amorphous Si36F8O68 representing fluorosilicate glass (SiOF) with 7 at.% F, reaction Si-F + H2S → Si-SH + HF of one molecule with one Si-F bond, at one 1.58 Å bond picked for a low transition state and for a low product, with the attacked Si bonded to 1 F and 3 O, and the leaving F to 1 Si, in the product by r2SCAN+rVV10 (remark: the glass is a bond-switching model) -> distance from the molecule-derived S to the attacked Si site 2.10 Å
porous organosilicate glass (SiCOH) with two methyl groups to three Si (modelled as Si27C18O45H54), reaction Si-CH3 + H2S → Si-SH + CH4 of one molecule with one Si-CH3 bond, at one 1.84 Å bond picked for a low product, with the attacked Si bonded to 3 O and 1 C, and the leaving C to 3 H and 1 Si at angles of 109°, 111° and 113° to the bond, in the product by r2SCAN+rVV10 (remark: the glass is a bond-switching model) -> distance from the molecule-derived S to the attacked Si site 2.12 Å